First-principles data

Calculations on CaCN2 in R-3m (-1.2% uniaxial strain along [11-20]) with SCAN yield an effective mass of electrons of 0.59 m₀.
With DFT-PBE, we obtain for magnesium monoxide a Poisson's ratio from the Hill-averaged bulk and shear moduli of 0.194, a longitudinal acoustic velocity (polycrystalline average) of 9.401 km/s, a transverse elastic wave velocity in the polycrystal of 5.793 km/s and a Debye characteristic temperature from elastic data of 896.1 K. In experiments on it, the Poisson's ratio is 0.18 (rock salt, 293 K), the longitudinal speed of sound is 9.661 km/s (periclase, polycrystal, 298 K, ultrasonic interferometry), the transverse speed of sound is 6.039 km/s (rock salt, 293 K, Hill average of single-crystal constants, resonance) and the Debye temperature is 941 K.
With DFT-PBEsol, we obtain for GeSc₂SeTe₃ in Imm2, #44 a ΔEf of -0.9 eV/atom.
Calculations on Hf₂GeSiO₈ in C2/m, #12 with PET-MAD-S 1.6 (machine-learned potential) yield a lowest ω_opt(Γ) (< 0 if imaginary) of 75.26 cm-1.